Simulation summary

At the r2SCAN+rVV10 level, Nb substituting for Cu in stannite Cu2CdSnSe4 (I-42m) (1 in 8) (remark: doubtful: the moment doesn't fit the electron count, so bands are partly filled on this k-mesh) shows a total spin magnetic moment of the cell of 1.107 Bohr magnetons and a highest spin moment of any atom of 0.847 Bohr magnetons. According to r2SCAN, P substituting for S (site 1 of 2) in GaAlS3 (R32) (1 in 24) has a calculated E_LUMO − E_HOMO of 0.548 eV. At the r2SCAN level, cadmium at the gold position (site 4 of 5) in Mg3Au12In (P4/mmm, No. 123) (1 in every 24 substituted) shows an electronic density of states near the Fermi level (within about 0.4 eV) of 0.310 states/eV per atom. According to HSE06, the (10-10) facet of PdNi5 (P-3m1, No. 164) (8.8 Å thick layer) (remark: doubtful: the cells may be in different spin or electronic states, so their differences needn't come from the stated change) has an E_vac − EF of 4.4 eV. According to PBEsol, a neutral native tungsten interstitial in TaWMoP3 (R3, No. 146) (relative to the pure elements, supercell of 24 atoms) has a formation energy of 8.2 eV. At the PBEsol level, a neutral Sn vacancy in MnCu4Sn (Cm) (36-atom cell) shows a mean outward relaxation of the nearest neighbours around the defect of -0.077 Å and a largest atomic shift in the host crystal of 0.268 Å. According to r2SCAN, neutral antisite silver on the lead sublattice in Cs2AgPbCl6 (I4/m, No. 87) (supercell of 40 atoms) has a mean outward relaxation of the nearest neighbours around the defect of -0.049 Å and a largest atomic shift in the host crystal of 0.284 Å. At the r2SCAN+rVV10 level, Ba3Cr2S6 (R-3c, No. 167) (remark: not the ground state) shows a highest spin moment of any atom of 2.989 Bohr magnetons. At the r2SCAN level, the (010) facet of CsHgBrI2 (P21/m, No. 11) (10.1 Å thick layer) shows an ionization potential (IP) of 6.2 eV. According to MS1, La3Ag2Al7 (R-3m, No. 166) has an electronic density of states near the Fermi level (within about 0.4 eV) of 0.387 states/eV per atom. According to PBEsol, strontium at the calcium position (4-fold site) in Ca5Sn3H (Fmmm, No. 69) (1 in every 20 substituted) has an electronic density of states near the Fermi level (within about 0.4 eV) of 0.468 states/eV per atom. According to r2SCAN, Ti4W4Co4NiPt3 (Immm, No. 71) has a density of 13.62 g/cm^3, an average nearest-neighbor distance of 2.611 Å, a cell length a of 7.323 Å, a b of 7.646 Å, a lattice parameter c of 7.869 Å and a mean bond length at the Pt site for 12-fold coordination of 2.705 Å. At the r2SCAN level, the (10-10) surface of InGa3Al2N6 (P31m) (14.5 Å film) shows an ionization potential (IP) of 6.1 eV. According to LDA, bismuth at the ruthenium position (next to 8 Ru and 6 Si) in Ru5Si3 (Pbam, No. 55) (1 in every 20 substituted) has an electronic density of states near the Fermi level (within about 0.4 eV) of 0.635 states/eV per atom. According to PET-MAD-S 1.6+D3(BJ) (machine-learned potential), the (11-20) facet of Y2CF2 (P-3m1, No. 164) (10.9 Å thick layer) has a specific surface energy of 1.7 J/m^2. At the HSE06 level, the neutral nickel vacancy (6-fold site) in FeNi3P2 (C2/c, No. 15) (supercell of 24 atoms) shows an electronic density of states near the Fermi level (within about 0.4 eV) of 0.254 states/eV per atom. At the r2SCAN level, the neutral calcium vacancy in BaCaPt2Ga2 (P-3m1, No. 164) (supercell of 24 atoms) shows a mean outward relaxation of the nearest neighbours around the defect of -0.149 Å and a largest atomic shift in the host crystal of 0.326 Å. At the r2SCAN+D3(BJ)-ATM level, the neutral antimony vacancy (site 1 of 7) in InAl6Sb7 (R3m, No. 160) (relative to the pure elements, supercell of 42 atoms) (remark: doubtful: it includes the strain energy of another functional's geometry) shows a formation energy of 4.1 eV. At the LDA level, Pb8Sn2Se3S3Te4 (Amm2, No. 38) (remark: doubtful: it includes the strain energy of another functional's geometry) shows an energy of mixing ΔE_mix (reference states: Pb4SnSe3Te2 and Pb4SnS3Te2, both in space group I4mm) of 2.565 meV per atom. At the WC level, the (111) facet of bcc Sr (13.5 Å thick layer) shows a specific surface energy of 0.7 J/m^2. At the HSE06 level, the (001) surface of VNbO4 (P2/c) (7.5 Å film) shows an ionization potential (IP) of 6.3 eV. As measured, Cr2WO6 (P42/mnm) has an ordered moment of 2.14 μB (for Cr, 4.2 K). At the HSE06 level, inverse trirutile Cr2WO6 (remark: not the ground state) shows a calculated largest eigenvalue gap in the neighborhood of the Fermi level of 2.293 eV, a calculated E_LUMO − E_HOMO of 2.293 eV and a highest spin moment of any atom of 2.594 Bohr magnetons. At the HSE06 level, the neutral scandium vacancy (next to 1 As, 2 Se and 3 Te) in Sc6As2Te3Se (C2/m, No. 12) (relative to the pure elements, supercell of 36 atoms) (remark: doubtful: it includes the strain energy of another functional's geometry) shows a formation energy of 0.9 eV. According to HSE06, the (110) facet of Ba4Sr3Ca2 (C2/m, No. 12) (12.5 Å thick layer) (remark: doubtful) has an electronic density of states near the Fermi level (within about 0.2 eV) of 1.122 states/eV per atom.